(001)-(2×1) surface of Ge, clean away from the reaction site, reaction SiH2Cl* → SiH2* + Cl* (decomposition of an adsorbed fragment; the group's Cl moves to a surface Ge atom that is three or more bonds from its site, and its Si atom bonds to a surface Ge atom that is two bonds from its site) at the two atoms of one dimer (Ge-SiH2Cl and Ge-Cl), periodic surface cell, 2.56 nm²; r2SCAN+rVV10 (remark: other bonds change too); d(Cl–Ge) at the TS (bond formed) 2.44 Å; d(Si–Ge) at the TS (bond formed) 2.91 Å; R(Si-Cl) in the transition-state geometry, bond broken 2.54 Å; lower bound on ν‡ (imaginary mode, absolute value) 191 1/cm